With AFQMC on cohesion (with the RPA's size correction), we obtain for CaPbTe2 in #123 an atomisation energy per atom calculated with AFQMC of 3.617 eV per atom and a ratio of the correlation contribution to the total cohesive energy of 43 %.
Calculations on ErF6Fe in #225 with r2SCAN meta-GGA yield a volume of 16.9 Å³/atom.
Calculations on SnTc2Ti3 in #123 with r2SCAN meta-GGA yield a bulk modulus B of 172 GPa.
With r2SCAN+rVV10, we obtain for Cs2TeZn in #225 a theoretical density of 4.39 g/cm^3, a formation energy with respect to competing phases of 284 meV atom⁻¹ and an E_coh of 2.09 eV per atom.
With r2SCAN+U, we obtain for CrGeO4 in I41md a theoretical energy gap of 0.00 eV.
With r2SCAN meta-GGA, we obtain for Ca4MgO5 in #12 a G of 83 GPa and a Young modulus of 203 GPa.
With r2SCAN meta-GGA, we obtain for trirutile CuO6Ta2 a theoretical direct gap Eg^dir of 0.53 eV.
Calculations on a (10-2)-oriented Co2Dy4Mg3 surface in #10 with r2SCAN meta-GGA yield a surface formation energy of 0.96 J m⁻².
Calculations on Sc4SeTe5 in #12 with r2SCAN meta-GGA yield a net magnetic moment μ of 0.00 Bohr magnetons per atom.
Calculations on Bi2CdO5 in #61 with r2SCAN meta-GGA yield a bulk modulus B of 94 GPa.
With r2SCAN meta-GGA, we obtain for Mo2O12Y5 in #12 a theoretical density of 5.50 g/cm^3, a formation energy with respect to competing phases of -34 meV atom⁻¹ and an E_coh of 6.82 eV per atom.
Calculations on GaRh5Zr2 in #55 with r2SCAN meta-GGA yield an E_form of -0.90 eV per atom.
With the filling of voids (a learned potential's choice of filling), we obtain for O12V2Y5 in #2 a moles of Li atoms taken up per mole of host formula units of 1.
Calculations on In2MgS2Se2 in #166 with r2SCAN+rVV10 yield a bulk modulus B of 35 GPa.
With r2SCAN meta-GGA, we obtain for the (10-10) surface of Rb2LiMnH6 in P-3m1 a surface formation energy of 0.24 J m⁻².
With r2SCAN meta-GGA, we obtain for the (110) surface of CaPtGe in P213 a surface formation energy of 1.00 J m⁻².
Calculations on a (001)-oriented NaO6Pt3 surface in #65 with r2SCAN meta-GGA yield a surface formation energy of 1.56 J m⁻².
Calculations on the (001) surface of Ca3Pd6Bi5 in Immm with r2SCAN meta-GGA yield a vacuum work function of 3.69 eV.
Calculations on As2BaCr2 in #139 with DFT (PBEsol) yield a bulk modulus B of 66 GPa.
Calculations on Al2CuMn in #123 (no spin) with r2SCAN meta-GGA yield a theoretical density of 5.75 g/cm^3, an E_coh of 3.68 eV per atom and a N(EF) of 1.057 per eV per atom.
With G0W0 with the Bethe-Salpeter equation (from r2SCAN), we obtain for cubic F6K2NaY a theoretical Eg^opt (G0W0+BSE) of 9.42 eV, a lowest direct excitonic transition energy from G₀W₀ and the Bethe–Salpeter equation of 9.42 eV and a theoretical exciton binding energy Eb accounted for in the optical band gap of 1.58 eV.
With r2SCAN meta-GGA, we obtain for rock-salt TiN in Fm-3m a bulk modulus B of 297 GPa. In experiments on it, the bulk modulus is 288 GPa (rock salt (B1)).
With r2SCAN+rVV10, we obtain for La2LiO6Ru in #14 (element: Ru) a site-to-site spread (max − min) in ⁹⁹Ru Mössbauer isomer shift of 0.00 mm/s and an electric quadrupole coupling at the ⁹⁹Ru nucleus of 0.05 mm/s.
Calculations on a (211)-oriented tetragonal BFe2 surface with r2SCAN meta-GGA yield a surface formation energy of 2.64 J m⁻².
Calculations on L10 PdZn in P4/mmm with r2SCAN+rVV10 yield a net magnetic moment μ of 0.00 Bohr magnetons per atom.
Calculations on a (20-1)-oriented Ca2PtSi2 surface in #12 with r2SCAN meta-GGA yield a vacuum work function of 2.47 eV.
With r2SCAN+rVV10, we obtain for CaF8Sb2 in #5 a theoretical density of 4.48 g/cm^3, a formation energy with respect to competing phases of 49 meV atom⁻¹ and an E_coh of 4.30 eV per atom.
With r2SCAN meta-GGA, we obtain for Pt4Sr5 in #62 a bulk modulus B of 41 GPa.
With r2SCAN meta-GGA, we obtain for a (01-14)-oriented N4O2Ti9 surface in #165 a surface formation energy of 2.31 J m⁻².
With diffusion Monte Carlo on cohesion (with LDA's fixed nodes, against r2SCAN), we obtain for cubic F6MgZr a DMC correction to E_coh of -0.01 eV per atom.
Calculations on a (031)-oriented In4Li2Nd3 surface in #38 with r2SCAN meta-GGA yield a surface formation energy of 0.99 J m⁻².
Calculations on pinchite (Cl2Hg5O4) with r2SCAN+rVV10 yield an E_form of -0.57 eV per atom.